Computed values

| compound | symmetry | case | method | remark | result |
|---|---|---|---|---|---|
| Ga4GeSb2Se | I-42m, no. 121 | - | r2SCAN | - | lattice constant a 5.946 Å; lattice constant c 11.91 Å |
| HfPtZn | Cmcm | - | SG4 | - | density of states within about 0.2 eV of the Fermi level 0.402 states/eV per atom |
| CaHSBr (11-20) surface | P63mc, no. 186 | 4.3 Å thick layer | r2SCAN+SOC | - | theoretical band gap 4.86 eV |
| Ca2HfIr3 | P63/mmc, no. 194 | - | r2SCAN | - | lattice constant a 5.708 Å; lattice constant c 8.160 Å |
| HfNbMn2 | P4/mmm, no. 123 | - | PBEsol | - | net magnetic moment 0.11 μB per atom |
| ordered GaP0.8As0.2 | I-4m2, no. 119 | - | HSE06 | - | volume 20.8 Å³ per atom |
| AgGaP2S6 | C2, no. 5 | 2D sheet, layer count 1 | r2SCAN | - | theoretical smallest direct gap 1.965 eV |
| Cu4Hg2Sn2Te7I | Cm, no. 8 | two widely spaced dopants | PBEsol | - | theoretical gap between filled and empty levels 0.000 eV |
| LaRu2Sb2 | P4/nmm, no. 129 | neutral V_La, 30 atoms/cell | PBEsol | - | density of states within about 0.4 eV of the Fermi level 0.653 states/eV per atom |
| GdAg2 | I4/mmm, no. 139 | - | PBEsol | - | density of states within about 0.2 eV of the Fermi level 0.596 states/eV per atom; mean Fermi velocity 4.140 10⁵ m/s; spin polarisation near the Fermi level -20.75 %; largest spin moment on one atom 7.018 μB |
| CuCoNiO4 | Imma, no. 74 | neutral Ni_Co, 28 atoms/cell | PBEsol | doubtful | net spin moment of the cell 0.151 μB; largest spin moment on one atom 0.033 μB |
| Ni2Ge | P63/mmc, no. 194 | - | HSEsol | - | density of states within about 0.4 eV of the Fermi level 0.386 states/eV per atom |
| Ta2Fe3Ni | R-3m | Mo substituting for Ta, 1 in 8 | r2SCAN | - | density of states within about 0.4 eV of the Fermi level 0.929 states/eV per atom; spin polarisation near the Fermi level -4.28 %; net spin moment of the cell 14.95 μB; largest spin moment on one atom 1.776 μB |
| TaNi2Te2 | Pnma | sheet, 1 layer | r2SCAN+rVV10 | - | work function 4.47 eV |
| Zr2Ni4GaSb | P-3m1, no. 164 | - | PBEsol+DMFT | - | theoretical band gap 0.00 eV |
| Cu2SiS3 | Imm2, no. 44 | - | r2SCAN | - | volume 17.4 Å³ per atom |